First-principles data

cubic gallium arsenide, neutral missing Ga atom (v_Ga) | r2SCAN with the RPA's correction | energy of a vacancy of Ga with the RPA's correction 3.83 eV
MAX-phase GaNTi2, neutral missing Ga atom (v_Ga) | r2SCAN with the RPA's correction | energy of a vacancy of Ga with the RPA's correction 2.94 eV